Simulation summary

HgAsP (Cm, no. 8) was studied in r²SCAN+rVV10, where its nearest-neighbour bond length d(As–P) equals 2.34 Å and its nearest-neighbour bond length d(Hg–P) equals 2.50 Å.